First-principles data

gaseous (tert-butylimido)tris(diethylamido)tantalum (Ta(NtBu)(NEt2)3), N atom (bonded to C and Ta), isolated molecule by r2SCAN+rVV10 → bonded N–C distance 1.43 Å, bonded N–Ta distance 1.78 Å
loss of one H atom from adsorbed CH$_{3}$CHC(C)O to the Mo(321) surface, leaving CH$_{2}$CHC(C)O* and H* by harmonic transition-state theory on optB88-vdW//rev-vdW-DF2 (remark: the same calculation in rev-vdW-DF2 missed its lab check on barriers) → 200 °C forward rate constant, log10(k/s⁻¹) 9.6, 300 °C forward rate constant, log10(k/s⁻¹) 10.2, 400 °C forward rate constant, log10(k/s⁻¹) 10.7, log10 k$_{b}$ (s⁻¹ per site, unit coverages) at 300 °C 3.1
hydroxyl-covered (0001) face of alpha-Al$_{2}$O$_{3}$ with 15.3 bridged OH groups/nm², loss peak (mostly the O-H stretch of OH bonded to two Al; the higher in wavenumber of 2 such) in the infrared difference spectrum (after less before, reacting groups only, field normal to the surface, 20 cm-1 line width) of the step O-H* + SiMe2(NMe2)2 → O-SiMe2(NMe2)* + HNMe2, computational cell 1.4 nm² in area by r2SCAN+rVV10 (remark: not checked against measurements; the product may have lower forms) → I$_{IR}$ lost per cell (one line of equal height) 24 km/mol
Si dangling bond back-bonded to two N and one O near the Si$_{4}$O$_{5}$N$_{2}$/Si(001) interface, 1.9 Å into the amorphous Si4O5N2 from interface 1, total charge 0, reaction: Si• + H2O → Si-OH + H by RPBE (remark: one path at one site in one model; an end point may not be fully relaxed; the path dips below its start; not checked against measurements) → formation energy of the initial state from the neutral dangling bond and gas-phase H$_{2}$O 0.14 eV